Calculated properties

SnGe3Se3Te (Pm), +3.38% shear strain between [010] and [100] / GLLB-SC / electron band mass: 0.25 mₑ
WSe2 (P-6m2), under 1 GPa / GFN1-xTB (tight binding) / electron band mass: 0.57 mₑ
Sc2YLa3O9 (P3m1), cell parameters taken from La3YLu2O9 / r2SCAN meta-GGA / electron band mass: 1.47 mₑ
KPF6 (R-3), shear strain of +1.8% between the [0001] and [11-20] directions / HSE06 hybrid DFT / electron band mass: 0.59 mₑ
CaB2F8 (P-3m1), biaxial ε_∥ = +0.8%, (0001) plane / rev-vdW-DF2 / electron band mass: 0.83 mₑ
RbBrI6 (R-3m) / HSE06 hybrid DFT / electron band mass: 0.24 mₑ
BaLaO6I (P312), on the lattice of BaLuO6I / r2SCAN meta-GGA / electron band mass: 0.62 mₑ
C4H4As8 (P21/c) / r²SCAN+D3(BJ) (remark: doubtful) / electron band mass: 0.65 mₑ
monoclinic Ag2CO3, +1.5% uniaxial strain parallel to [100] / r2SCAN meta-GGA / electron band mass: 0.72 mₑ
PdSe2Br6 (P-1) / rVV10 / electron band mass: 1.16 mₑ
In2Ca2SrAs4 (P1), P1 configuration / DFT (PBEsol) (remark: doubtful: the gap is so narrow that the bands may be inverted) / electron band mass: 0.29 mₑ
MgSiO3 (P21/c) / r²SCAN+D3(BJ) / electron band mass: 0.44 mₑ
ordered Ba0.25Sr0.75ZrO3 (Amm2) / SG4 / electron band mass: 0.63 mₑ
C2H8ClN5O (P-1), under uniaxial strain of -4.5% in the [001] direction, other dimensions fixed / DFT-LDA (remark: doubtful) / electron band mass: 5.65 mₑ
Sr2SI2 (R-3m) / r²SCAN+D3(BJ) / electron band mass: 0.80 mₑ
Mg5ZnSe3Te3 (P3m1), -1.5% biaxial strain in the (11-20) plane / DFT (PBEsol) / electron band mass: 0.17 mₑ